Calculated properties

low-density a-InGaZnO$_{4}$ model with ρ = 5.24 g·cm⁻³, O atom (bonded to 2 In, 1 Ga and 1 Zn; 3.82 Å from the defect) at an O vacancy (charge +2; the missing O was bonded to 2 In, 1 Ga and 1 Zn; nearest metals Zn at 1.9 Å, Ga at 2.0 Å, In at 2.3 Å, In at 3.1 Å and In at 3.6 Å) by LAK on r2SCAN geometries (remark: such values missed their lab check; a learned potential made the glass; includes a lasting rearrangement of the glass) => ¹⁷O quadrupole coupling C_Q (eQV_zz/h) -3.27 MHz
(Sn_Ga + H) near the a-SiO$_{2}$/a-InGaZnO$_{4}$ interface (model 2), 3.9 Å deep in a-InGaZnO$_{4}$, measured from interface 1 by HISS (remark: one site in one model; shallow levels aren't counted) => stable defect charge from VBM to CBM of amorphous InGaZnO$_{4}$ 2 e
hydroxyl-terminated α-Al$_{2}$O$_{3}$(0001) at a bridging OH coverage of 15.3 nm⁻², surface Al atom (bonded to 5 O; 1.4 Å below the adsorbate-free surface's top heavy atom) beside the adsorbed product of the step O-H* + WF6 → O-WF5* + HF, 0.73 nm⁻² coverage by r2SCAN ΔSCF on r2SCAN+rVV10 geometries (remark: its lab check passed, but had no case like this; the product may have lower forms) => XPS chemical shift of Al 2p3/2 from the substrate component 0.38 eV, initial-state part of BE(Al 2p3/2) − BE(substrate Al 2p3/2) 0.21 eV, final-state relaxation term in BE(Al 2p3/2) − BE(substrate Al 2p3/2) 0.17 eV
clean Mo(110) surface, reaction [C4H7O]* + Hf(NMe2)4 → NMe2* + [C4H7O]Hf(NMe2)3* (Hf(NMe2)4 = tetrakis(dimethylamido)hafnium) at a full inhibitor layer of butanal (bound by butanal → C4H7O* + ½ H2; 5.9 per nm²), at a gas pressure of 10 Pa, in a 1.54 nm² simulation cell by transition-state theory on rev-vdW-DF2//r2SCAN+rVV10 (remark: not checked against measurements; from a constrained structure, not a true saddle; with estimated vibrations) => lg(k/s⁻¹) for the reaction starting from the adsorbed state, 250 °C -47.6
elementary step *WCl$_{5}$ + *AlH$_{2}$ → *WCl$_{4}$ + *AlH$_{2}$Cl on the W(110) surface by harmonic transition-state theory on r2SCAN+rVV10//rev-vdW-DF2 (remark: the same calculation in rev-vdW-DF2 missed its lab check on barriers; the barrier may be far too high, as the path may not begin at the reactant's lowest pose; only an estimate, as no saddle converged) => log10 of the forward rate constant in s⁻¹ at 200 °C, per site at unit coverages 6.4, log10 of the forward rate constant in s⁻¹ at 300 °C, per site at unit coverages 7.5, log10 of the forward rate constant in s⁻¹ at 400 °C, per site at unit coverages 8.3, log10 of the site-normalized backward rate constant in s⁻¹ at unit coverages, 300 °C -1.2
dissociation of adsorbed B2 into 2 adsorbed B atoms on Al/Ni-terminated NiAl(110) by r2SCAN+rVV10//rev-vdW-DF2 (remark: not checked against measurements; the surface itself rearranges) => ΔE$_{rxn}$ (species adsorbed separately) -0.11 eV
Ti single atom on pristine GaS monolayer, free-standing by HSE06+rVV10 on r2SCAN+rVV10 geometries (remark: not checked against measurements; the highest hop lies on one face, not in the crossing; a lower state that displaces an atom of the sheet isn't counted) => penetration barrier through the sheet from the most stable site 0.72 eV
4H-SiC(0001):F (1 F per top Si), etch step (*C)3SiF + H(g) → (*C)2SiHF + *C• (H• breaking the Si-C back bond, from the Si side), simulation cell of 0.98 nm² by r2SCAN+rVV10 (remark: on the hexagonally stacked one of this polytype's two terraces) => newly formed Si–H bond distance in the product state 1.47 Å
wurtzite GaN (P63mc), Ge on N's site, net spin 0 μB at charge +5 and 1 μB at charge +4, in a metastable form at charge +4 by HSE (remark: it has rearranged away from the named sites; the same atoms are lower as another defect; one charge is never the lowest (negative U); an unsure charge correction; from an extrapolated curve; such barriers missed their lab check, and real ones can be far lower) => Marcus barrier for electron capture in charge state +5 0.17 eV, ΔE$_{b}$ for h⁺ capture (Marcus), initial charge state +4 0.04 eV
gaseous Se(NCO)2, name: bis(isocyanato)selenium by ωB97X-D3(BJ) => ZPE correction 0.727 eV, min. harmonic vib. freq. 15 1/cm, highest normal-mode frequency (harmonic) 2328 1/cm
the transition state of the gas-phase protolysis MoCl5 + (CH3)2NNH2 → Mo(CH3N(CH3)NH)Cl4 + HCl, doublet path by ωB97X-D3(BJ) => absolute value of the imaginary frequency 1042 1/cm, net charge of the first reactant fragment from Hirshfeld population analysis -0.36 e, net spin population on the first reactant fragment 1.01
gaseous SiCl2(SMe2), name: dichloro(dimethyl sulfide)silicon by ωB97M-V//ωB97X-D3(BJ) => E(cation, optimized) − E(cation, neutral geometry) -0.69 eV
amorphous SiCN:H with a hydrogen content of 39 at.% (simulation cell Si$_{36}$N$_{22}$C$_{28}$H$_{54}$), reaction Si-CH3 + HBr → Si-Br + CH4 of one molecule with one Si-CH3 bond, in the cleavage product of one 1.88 Å bond selected for a low-lying TS, attacked Si originally coordinated to 1 N and 3 C, departing C to 3 H and 1 Si at 106°, 112° and 116° relative to that bond by r2SCAN+rVV10 (remark: the glass is a bond-switching model) => Bader charge on Si at the site of attack 2.79 e, Bader charge of the bromine from the molecule -0.71 e
the gas-phase dissociation HN3⁺ → N2H + N⁺, parent molecule: hydrazoic acid by ωB97M-V//ωB97X-D3(BJ) (remark: not checked against measurements) => dissociation energy D_0 8.30 eV
amorphous In-Ga-Zn oxide (In:Ga:Zn = 4:2:3), In atom (with a share of the trapped electrons; neighbours O at 2.13, 2.15, 2.16 and 2.37 Å; nearest metal Zn at 2.78 Å; 2.76 Å from the defect) at an O vacancy holding one H (charge -1; as H on metal; the missing O was bonded to 2 In and 2 Zn; nearest metals In at 2.1 Å, Zn at 2.2 Å, Zn at 2.3 Å, In at 2.4 Å and In at 2.8 Å) by r²SCAN (remark: not checked against measurements; a learned potential made the glass; it may ionize in a larger cell; metals trap two of the electrons, and in HSE06 such forms are almost never as stable as charge +1; without the cell's charged background, about 0.2 eV higher per unit of positive charge; with the core hole its sign may differ) => In 1s binding energy shift in the initial-state approximation, relative to the In mean in the pristine film -0.27 eV, defect-induced initial-state shift in the In 1s binding energy of the same atom 0.01 eV
Zn in place of one Co atom 3.0 Å below the Co/Si-terminated CoSi(100) surface by rev-vdW-DF2 (remark: this method missed its lab check on pure metals) => solute segregation energy (zero at the corresponding site 4.3 Å deep, negative where this site is more stable) -0.32 eV
a-HfO$_{2}$ with a surface OH coverage of 6.7 per nm², Mo(C6H6)2 adsorbed, at a gas pressure of 10 Pa, in a 1.19 nm² simulation cell by transition-state theory on ωB97M-V//r2SCAN+rVV10 (remark: not checked against measurements; a structure isn't fully relaxed; one patch of a glass that a learned potential made) => log10 of the fractional coverage of physisorbed or chemisorbed intact molecules in equilibrium with the gas at 250 °C, not counting reactions -1.1
Ti-doped tetragonal Hf$_{0.5}$Zr$_{0.5}$O$_{2}$ (P42/nmc) with 3.12% of the cation sites substituted, zero external stress, random alloy modelled by one Zr$_{16}$Hf$_{15}$TiO$_{64}$ SQS by GGA-PBEsol (remark: the same calculation in r2SCAN+rVV10 missed its lab check; functionals disagree widely) => direction-averaged clamped-strain static permittivity 61.1, minimum principal value of the static relative permittivity tensor at fixed strain 19.5, middle principal static relative permittivity at fixed strain 80.5, maximum principal value of the clamped static dielectric tensor (constant strain) 83.3
Al(CH3CH(CH2)CH3)3 adsorbed on Al/Co-terminated CoAl(110) by detailed balance with unit sticking on rev-vdW-DF2 (remark: this method missed its lab check on binding energies; some starts fell apart, so it may be short-lived) => common logarithm of the desorption rate coefficient k$_{des}$ in s⁻¹ at 200 °C -0.7, common logarithm of the desorption rate coefficient k$_{des}$ in s⁻¹ at 300 °C 2.8, common logarithm of the desorption rate coefficient k$_{des}$ in s⁻¹ at 400 °C 5.2
amorphous SiO2 with 4.1 OH per nm², band of the antisymmetric C-H stretch of CH3 bonded to N (mixed with the antisymmetric C-H stretch of CH3 bonded to Si; the higher in wavenumber of 2 such; 2 modes per cell) at the reacting site after the step O-H* + SiMe3(NMe2) → O-SiMe2(NMe2)* + CH4, 1.5 nm² cell by r2SCAN+rVV10 (remark: one small patch, and a learned potential made the glass; noisy force constants; the product may have lower forms) => Cartesian spring constant between the bonded atoms along the internuclear axis 30.3 eV/Å², weight of the assigned motion in the band 74 %
gas-phase dissociation Pt(MeCp)Me2 → PtMe2 + MeCp by ωB97M-V//ωB97X-D3(BJ) (remark: not checked against measurements) => BDE(0 K) 2.35 eV
YCl$_{3}$(AsH$_{3}$)⁻(g) → YCl$_{3}$⁻(g) + AsH$_{3}$(g) by ωB97M-V//ωB97X-D3(BJ) (remark: not checked against measurements) => dissociation energy D_0 0.21 eV
gas-phase dissociation V(OMe)2⁺ → V(OMe) + OCH3⁺ (rearranged) by ωB97M-V//ωB97X-D3(BJ) (remark: not checked against measurements) => dissociation energy D_0 4.81 eV
amorphous In-Ga-O with In:Ga = 1:5, O atom (bonded to 3 Ga at 1.80 to 1.93 Å), defect-free, melt-quenched sample 1 by HSE06 on r2SCAN geometries (remark: such values missed their lab check; a learned potential made the glass; the sign means little, as η is near 1) => ¹⁷O quadrupole coupling C_Q (eQV_zz/h) -5.38 MHz
cubic GaAs (F$\bar{4}$3m), Zn_Ga at the ESF on the (111) plane, defect charge of -1 by HSE06 on r2SCAN geometries (VASP) (remark: not checked against measurements; uncertain by about 0.005 eV from the potential step across the fault) => dopant segregation energy at the site closest to the fault plane, taken from the side of the polar fault with the lower dopant energy, negative values meaning segregation is favored 0.014 eV, minimum segregation energy over sites near the planar fault, for the side of the polar fault on which the defect has the lower energy, negative if bound to the fault 0.006 eV
(100) face of silicon, 2×1 reconstructed and covered with one hydrogen per dimer atom, after 3.4 hydrogen atoms per square nanometer are swapped for fluorine, recoil ejection of F from the surface, outermost F atom with 1 F-Si bond to the surface, recoil along the outward surface normal, 1.18 nm² cell, 0 K by r²SCAN => F–Si bond length to the surface before the recoil 1.62 Å, initial Bader charge of the F recoil atom -0.86 e
gas-phase reaction CH3CH(OH)CH2NCH2 → CH3CHCHNCH2 + H2O by CCSD(T)//PBE0-D3(BJ) (remark: the same calculation in ωB97M-V missed its lab check on main-group barriers) => ΔH‡(298 K), single step 266.2 kJ mol⁻¹
(Ga, Ta) co-doped rutile TiO$_{2}$ with 3 Ga and 3 Ta on Ti sites in 8 formula units, one quasi-random cell, stress-free, space group Imm2 by r2SCAN+rVV10 (remark: not checked against measurements) => ⟨Ga–X⟩ bond length 1.986 Å, minimum bond length around Ga 1.951 Å, ECN of Ga 6, maximum atomic displacement of Ga relative to its ideal position 0.07 Å, ⟨Ti–X⟩ bond length 1.947 Å, minimum bond length around Ti 1.834 Å
gaseous BMeF, name: fluoro(methyl)boron by binary-encounter-Bethe (BEB) theory on Hartree-Fock orbitals with an ωB97M-V threshold (remark: not checked against measurements) => total electron ionization cross section at 10 eV 0.184 Å², total electron ionization cross section at 12 eV 0.384 Å², total electron ionization cross section at 15 eV 0.642 Å², total electron ionization cross section at 20 eV 1.64 Å², total electron ionization cross section at 30 eV 3.43 Å², total electron ionization cross section at 50 eV 5.07 Å²
t-ZrO$_{2}$ (001) slab in vacuum (P42/nmc, 6 cation layers), clean (1×2) slab, indexed to a 3.6 Å × 3.6 Å × 5.2 Å cell by LDA on r2SCAN+rVV10 geometries (remark: not checked against measurements) => surface energy per unit area (mean of both faces) 1.67 J/m², energy with respect to the bulk monoclinic (P21/c) phase 502.8 meV per cation, E(parent bulk) − E(monoclinic P21/c bulk) 54.7 meV per cation, magnitude of the vacuum potential step across the slab 0.00 eV
a 4-layer stack of WSe2 in AbA BaB AbA BaB stacking, sites lettered from the bottom, anions in capitals by rev-vdW-DF2 with spin-orbit coupling (remark: not checked against measurements) => fraction of the CBM probability density in layer 1 from the bottom 14 %, fraction of the CBM probability density in layer 2 from the bottom 36 %, fraction of the CBM probability density in layer 3 from the bottom 36 %, fraction of the CBM probability density in layer 4 from the bottom 14 %
clean Ru(0001) surface, C atom (in C5H5; bonded to H and 2 C, and to Ru of the surface; one of 4 alike) of the adsorbed product of the step RuCp2 → Ru(C5H5)* + C5H5*, 0.99 nm⁻² coverage by r2SCAN ΔSCF on r2SCAN+rVV10 geometries (remark: not checked against measurements; the product may have lower forms) => binding-energy shift ΔE$_{B}$ of the C 1s level from that of C bound to H, 2 C and Ru in gaseous Cp2Ru after addition of the adsorbate-free surface's work function φ -1.04 eV, initial-state part of the C 1s shift (relative to C bonded to H, 2 C and Ru in gaseous RuCp2, after adding the adsorbate-free surface's work function) 1.46 eV, final-state (screening) part of the C 1s shift (relative to C bonded to H, 2 C and Ru in gaseous RuCp2, after adding the adsorbate-free surface's work function) -2.50 eV